Formula, Space group, System, Functional, Remark, Surface energy per unit area [J m-2]
hexagonal NiHf5Sb3, P63/mcm, "(21-30) surface plane, nonmagnetic calculation", r2SCAN+rVV10, -, 1.6
beta-CuB4O7, -, (310) surface plane, r2SCAN+U, -, 0.7
ZrAl3-type TlPd3, I4/mmm, (114) surface plane, r²SCAN, -, 1.1
monoclinic Ta2TiZnO8, P2, (120) surface plane, r²SCAN, -, 1.3
tetragonal Al2CuAsSe2, I-4m2, (001) surface plane, r²SCAN, -, 0.3
rhombohedral AlFe3Y2, R-3m, (01-15) surface plane, r²SCAN, -, 1.5
trigonal V5K3O14, P31m, (0001) surface plane, r²SCAN, may be polar, 0.6
orthorhombic Nb4SiTe4, Pbam, (100) surface plane, r2SCAN+rVV10, perhaps lowered by a distortion, 0.2
cubic ZnCu2Zr, Fm-3m, (110) surface plane, r²SCAN, -, 1.8
tetragonal MoNb3, P4/mmm, (114) surface plane, r²SCAN, -, 2.8
Zn3SeS2, Cc, (13-3) surface, r²SCAN, -, 0.5
tetragonal NiZr5Sb9, P4/n, "(130) surface plane, nonmagnetic calculation", r²SCAN, -, 0.9